We ran r²SCAN on YZr2Co2 (I4/mmm) and found that its reflectance (450 nm) is 55 %, its reflectance (550 nm) is 55 %, its reflectance (633 nm) is 51 % and its reflectance (650 nm) is 51 %.
When Ba3SrTa2O9 (P63/mmc, hexagonal) is calculated with r²SCAN, the electrons per atom (filled shells, Ba 5p) is 5.9, the band centre from the valence band top (filled shells, Ba 5p) is -11.07 eV, the electrons per atom (filled shells, Ta 5d) is 2.5, the band centre from the valence band top (filled shells, Ta 5d) is -3.18 eV, the electrons per atom (filled shells, O 2p) is 5.1 and the band centre from the valence band top (filled shells, O 2p) is -1.79 eV.
When ZrNbGeC (P-3m1, trigonal) is calculated with r²SCAN, the volume is 15.4 Å³/atom.
We ran r²SCAN on BaCo4B4 (P42/n, tetragonal) and found that its mean Bader basin volume (Ba) is 20.3 Å³, its mean Bader basin volume (Co) is 10.7 Å³ and its mean Bader basin volume (B) is 9.1 Å³.
We ran r²SCAN on ZrNiPdSn (F-43m, cubic) and found that its states at the Fermi level per eV per atom of its element (Zr 4d) is 0.66, its states at the Fermi level per eV per atom of its element (Ni 3d) is 0.58, its states at the Fermi level per eV per atom of its element (Pd 4d) is 0.21, its states at the Fermi level per eV per atom of its element (Sn 5s) is 0.017 and its states at the Fermi level per eV per atom of its element (Sn 5p) is 0.23.
When Bi10Mo3O24 (C2, monoclinic) is calculated with GW (G0W0 from r2SCAN), the theoretical least direct gap is 4.26 eV, the quasiparticle weight at valence top is 0.76, the quasiparticle weight at conduction bottom is 0.79, the theoretical band gap with spin-orbit coupling is 4.13 eV and the theoretical least direct gap with spin-orbit coupling is 4.14 eV.
We ran r2SCAN+U on SrLa2Cr2O7 (I4/mmm, tetragonal) and found that its mean electron mass is 1.10 m_e.
We ran r²SCAN on CaYZn2 (P4/mmm, tetragonal) and found that its resistivity times mean free path along worst axis is 23.4 ×10⁻¹⁶ Ω m².
We ran r2SCAN+U on TlSr2Cu2AmO7 (Pmm2) and found that its energy of formation is -2.06 eV/atom.
When K2MoCl2F4 (C2/m, monoclinic) is calculated with HSE, the theoretical least direct gap is 2.55 eV.
We ran r²SCAN on Fe4Pd5Ag (P4/mmm, tetragonal) and found that its states at the Fermi level is 0.66 per eV per atom.
When W3O8 (P2/c) is calculated with r2SCAN+U, the nearest neighbours (W–O) is 1.78 Å.
When PdPt2AgB (P4/mmm, tetragonal) is calculated with r²SCAN, the mean interband ε2 from 800 to 2500 nm is 43.
When PtAg (Pmmn, orthorhombic) is calculated with r²SCAN, the interband ε2 (3 eV) is 9.7 and the interband ε2 (5 eV) is 5.4.
When SrBe2F6 (C2/c, monoclinic) is calculated with r²SCAN, the r2SCAN gap without the coupling is 8.24 eV.
When C8H6F8N4O8 (P21/c, monoclinic) is calculated with r2SCAN+rVV10 shifted to the HSE06 gap, the onset of direct absorption at 1 per μm is 6.13 eV, the theoretical onset above band gap is 0.40 eV, the onset of direct absorption at 10 per μm is 6.19 eV, the direct absorption at 589 nm is 0.00 per μm and the efficiency of an ideal solar cell 0.5 μm thick by direct absorption is 0.0 %.